First-principles data

Formula; System; Theory; Remark; Quadrupole coupling C_Q of ¹⁷O [MHz]
non-crystalline In-Ga oxide of metal composition In:Ga = 3:1; "O atom (bonded to 4 In; to 3 In without the defect; 2.60 Å from the defect) at interstitial H (charge -1; as H on metal; nearest metals In at 1.8 Å, In at 2.0 Å, Ga at 2.8 Å, In at 3.0 Å and Ga at 3.7 Å)"; HSE06 on r2SCAN geometries; "such values missed their lab check; a learned potential made the glass; usually not the lowest form at this charge"; -2.28